DFT results

transition-state theory on rev-vdW-DF2//r²SCAN+rVV10 predicts that the reaction H* + H* → H2(g) (recombinative desorption) at neighbouring atoms of two dimers in one row (Si-H and Si-H) on H-covered Si(001)-2×1, calculated in a cell of four dimers (1.18 nm² slab cell) (remark: r2SCAN+rVV10 missed its lab check on barriers) has a log10(k/s⁻¹) at 400 °C of -1.3, a log10(k/s⁻¹) at 600 °C of 2.3, a log10(k/s⁻¹) at 800 °C of 4.5 and a log10(k/s⁻¹) at 1000 °C of 6.1.
transition-state theory on r²SCAN+rVV10 predicts that the etch step (*O)3SiF + HF(g) + HF(g) → (*O)2SiF2 + *OH + HF(g) (HF breaking the Si-O back bond, with a second HF as the proton's relay) on amorphous SiO2 terminated with free OH groups at 1.4 per nm² (1.45 nm² slab cell, reaction at the Si with starting bonds of 1.58 Å to F and 1.62, 1.64 and 1.66 Å to O, of which the 1.66 Å one is cleaved) (remark: this method missed its lab check on barriers; a lower adsorbed state, with the proton already passed, may exist; one patch of a glass that a learned potential made; one site of one small amorphous model; the surface is metastable, as it has a lower form) has a log10 of the forward rate constant (s⁻¹) at 25 °C, starting from the adsorbed reactant of -2.1, a log10 of the forward rate constant (s⁻¹) at 250 °C, starting from the adsorbed reactant of 4.3 and a log10 of the forward rate constant (s⁻¹) at 600 °C, starting from the adsorbed reactant of 7.6.
transition-state theory on RPBE//r²SCAN+rVV10 gives the reaction PH3(g) → PH2* + H* (dissociative adsorption) at the two atoms of one dimer (bare Si and bare Si) on clean Si(001)-2×1, with one Ge atom just under the site (2.36 nm² cell) (remark: r2SCAN+rVV10 missed its lab check on barriers) a base-10 logarithm of the rate constant (s⁻¹) at 1000 °C, with the adsorbed state as the initial state of 10.3.